First-principles data

crystal	system	functional	remark	thermodynamic threshold energy at 0 K [eV]
electron-attachment-induced fragmentation of vapor-phase WOF$_{2}$ into WOF⁻ and neutral F	-	B2GP-PLYP-D3(BJ)//ωB97X-D3(BJ)	not checked against measurements; a ground state's spin is unsure	4.40
the gas-phase dissociative ionization e⁻ + YCl2(SH) → YCl(SH) + Cl⁺ + 2 e⁻	-	r2SCAN-D4//ωB97X-D3(BJ)	not checked against measurements	18.43
gas-phase dissociative attachment (e + BF(NH$_{2}$)$_{2}$ → NH$_{2}$⁻ + BF(NH$_{2}$))	-	ωB97M-V//ωB97X-D3(BJ)	not checked against measurements	4.97
gas-phase dissociative electron attachment e⁻ + WF5(SMe) → WF4(SMe) + F⁻	-	B2GP-PLYP-D3(BJ)//ωB97X-D3(BJ)	not checked against measurements	0.86
the gas-phase dissociative ionization e⁻ + RhCp(CO)(NMe3) → Rh(CO)(NMe3) + Cp⁺ + 2 e⁻	-	r2SCAN-D4//ωB97X-D3(BJ)	not checked against measurements	11.21
gas-phase dipolar dissociation e⁻ + Si(SiH$_{3}$)Cl$_{3}$ → SiCl$_{3}$⁻ + SiH$_{3}$⁺ + e⁻	-	B2GP-PLYP-D3(BJ)//ωB97X-D3(BJ)	not checked against measurements	8.45
gas-phase dissociative electron attachment e⁻ + Ge(OH)(hfac) → Ge(OH)⁻ + hfac	hfac: hexafluoroacetylacetonato	r2SCAN-D4//ωB97X-D3(BJ)	not checked against measurements	3.47
gas-phase dissociative electron attachment e⁻ + RhMe2 → RhMe + CH3⁻	-	CCSD(T)//ωB97X-D3(BJ)	not checked against measurements; a ground state's spin is unsure	2.36
process IrOF(g) + e⁻ → IrF(g) + O⁺(g) + 2e⁻	-	CCSD(T)//ωB97X-D3(BJ)	not checked against measurements; some of this molecule's thresholds have a large triples correction; includes a large, rough spin-orbit shift	19.63
gas-phase dissociative ionization e⁻ + Zr(OMe)3(SMe) → Zr(OMe)3 + SMe⁺ + 2 e⁻	-	ωB97M-V//ωB97X-D3(BJ)	not checked against measurements	12.82
gas-phase electron-impact dissociative ionization e + CaBr$_{2}$ → CaBr⁺ + Br + 2e	-	B2GP-PLYP-D3(BJ)//ωB97X-D3(BJ)	not checked against measurements	10.29
dissociation of an isolated SiHClBr$_{2}$ molecule into SiHBr$_{2}$ and Cl⁻ upon capture of a free electron	-	ωB97M-V//ωB97X-D3(BJ)	not checked against measurements	1.09
e + AlF → Al+ + F- + e (ion-pair production, gas phase)	-	CCSD(T)//ωB97X-D3(BJ)	not checked against measurements	9.58
gas-phase electron-impact dissociative ionization e + CF$_{3}$I → CF$_{2}$I⁺ + F + 2e	-	r2SCAN-D4//ωB97X-D3(BJ)	-	13.15
gas-phase dissociative electron attachment e⁻ + CH2(SiMe3)2 → CH2SiMe3⁻ + SiMe3	parent molecule: bis(trimethylsilyl)methane	PBE0-D3(BJ)//ωB97X-D3(BJ)	not checked against measurements	3.07
the gas-phase dissociative electron attachment e⁻ + FeBr(CO)4 → FeBr(CO)3⁻ + CO	-	PBE0-D3(BJ)//ωB97X-D3(BJ)	not checked against measurements; the double hybrid and the other functionals disagree	-1.66
gas-phase dissociative electron attachment e⁻ + InCl(NMe2)2 → In(NMe2)2 + Cl⁻	-	ωB97M-V//ωB97X-D3(BJ)	not checked against measurements	0.50
gas-phase dissociative electron attachment e⁻ + SiH2(NEt2) → SiH2 + NEt2⁻	-	CCSD(T)//ωB97X-D3(BJ)	not checked against measurements	2.20
electron-induced heterolytic cleavage CHCl$_{2}$Br → CCl$_{2}$Br⁺ + H⁻ in the gas phase	-	PBE0-D3(BJ)//ωB97X-D3(BJ)	not checked against measurements	11.15
gas-phase dissociative ionization e⁻ + InMe(SH) → In(SH)⁺ + CH3 + 2 e⁻	-	r2SCAN-D4//ωB97X-D3(BJ)	not checked against measurements	9.27
gas-phase electron-impact dissociative ionization e + SiH(NSi$_{2}$H$_{6}$) → Si(NSi$_{2}$H$_{6}$)⁺ + H + 2e	-	PBE0-D3(BJ)//ωB97X-D3(BJ)	not checked against measurements	9.47
the gas-phase dissociative electron attachment e⁻ + GaCl(NH3) → GaCl⁻ + NH3	-	CCSD(T)//ωB97X-D3(BJ)	not checked against measurements	0.18
gas-phase dissociative electron attachment e⁻ + In(vinyl)3 → In(vinyl)2 + C2H3⁻	-	B2GP-PLYP-D3(BJ)//ωB97X-D3(BJ)	not checked against measurements	2.49
process MoO$_{2}$ClI(g) + e⁻ → MoO$_{2}$Cl(g) + I⁺(g) + 2e⁻	-	B2GP-PLYP-D3(BJ)//ωB97X-D3(BJ)	not checked against measurements; includes a large, rough spin-orbit shift	13.42